Calculated properties

CuSeO₃ (copper selenite) in Pnma, no. 62 / r2SCAN+U / shear modulus μ 15 GPa / Young's modulus of elasticity 31 GPa